DFT results

When MgZnO2 (R3m) (+2.4% biaxial strain in the (0001) plane, other dimensions held) is calculated with LDA, the effective mass of electrons is 0.24 m_e. We ran MACE-MPA-0 (machine-learned potential) on lithium indium diselenide (No. 156) and found that its lowest zone-centre optic mode frequency (negative when imaginary) is 42.84 cm^-1. We ran PBEsol on PbCdSe2 (No. 156) and found that its computed lowest direct bandgap is 1.688 eV. We ran PET-OMat-S (machine-learned potential) on ordered Hf0.5Zr0.5V2N3 (No. 12) and found that its lowest zone-centre optic mode frequency (negative when imaginary) is -120.4 cm^-1. When β-silicon nitride (No. 176) (+1% [0001] uniaxial strain, lateral dimensions fixed) is calculated with r²SCAN, the elastic strain energy is 1.770 meV per atom and the uniaxial stress (+ tensile, − compressive) is 5.589 GPa. We ran HSE06 on a sheet of ZnSc2Se4 and found that its ionisation energy is 5.7 eV. When NiAgIr2 (No. 99) is calculated with SevenNet-0 (machine-learned potential), the G_H is 60.98 GPa, the polycrystalline Young's modulus (Hill) is 165.1 GPa, the C11 is 320.9 GPa, the C12 is 72.06 GPa, the C13 is 168.5 GPa and the C33 is 228.7 GPa. When B2 MgAg (No. 221) is calculated with SCAN, the density of electronic states g(E) within roughly 0.2 eV on either side of the Fermi level is 0.268 states/eV per atom and the mean Fermi velocity ⟨v_F⟩ is 13.50 10⁵ m/s. When RuNbO4 (No. 65) is calculated with PBE, the V/N is 11 Å3/atom. We ran PBEsol on Al3As2Sb (No. 119) (remark: doubtful) and found that its effective mass of electrons is 0.33 m_e. We ran PBE0@PBE on Ca2Si (Fm-3m) and found that its computed lowest direct bandgap is 1.770 eV. Experiment gives Ca2Si (Pnma) a band gap of 0.9 eV (298 K, from conductivity slope or optical absorption edge, not stated which). We ran PBEsol on Ga3SbN4 (No. 8) (lattice fixed to that of Ga3AlN4) and found that its hole effective mass (harmonic mean over directions) is 0.932 m_e.